First-principles data

According to optB88-vdW//rev-vdW-DF2, Ru(Me-amd)(CO) adsorbed on Ru(0001) (Me-amd: N,N'-dimethylacetamidinate) (remark: the same calculation in rev-vdW-DF2 missed its lab check) has an energy of formation from Ru(s), CH₄(g), NH₃(g), H₂O(g) and H₂(g) of 4.29 eV.
According to rev-vdW-DF2, cyclo[C(CHCH)CHCHCHCH] adsorbed on Mo(110) (remark: this method missed its lab check) has a formation energy relative to CH₄(g) and H₂(g) of 4.80 eV.
According to r2SCAN+rVV10//rev-vdW-DF2, Rh(cod)Cp adsorbed on Rh(111) (cod: 1,5-cyclooctadiene) (remark: the same calculation in rev-vdW-DF2 missed its lab check; the slab's lower magnetic state isn't used) has a formation energy (against Rh(cod)Cp(g)) of -1.93 eV and a formation energy w.r.t. Rh(s) + CH₄(g) + H₂(g) of 13.68 eV.
According to HISS, nitrogen substituting for oxygen in amorphous InGaZnO₄ (O site, bond lengths before defect formation: 1.89 Å to Ga, 1.95 Å to Zn, 2.12 Å to In, ε_F at CBM, vs. ½N₂ and ½O₂) (remark: a learned potential made the glass; not checked against measurements, and a related check on crystals missed; a single hole may be bound too weakly; one site in one model) has an E_form, charge state 0 of 4.76 eV.
According to r2SCAN+rVV10//rev-vdW-DF2, the Mo₂N(001) slab (β phase, Mo/N termination) with MoN(CO) adsorbed (remark: the same calculation in rev-vdW-DF2 missed its lab check) has an energy of formation from Mo(s), CH₄(g), H₂O(g), NH₃(g) and H₂(g) of 2.36 eV.
At the r2SCAN+rVV10//rev-vdW-DF2 level, BHF/Ir(111) (remark: the same calculation in rev-vdW-DF2 missed its lab check) shows a formation energy taking BH₃(g), HF(g) and H₂(g) as reference states of -2.60 eV.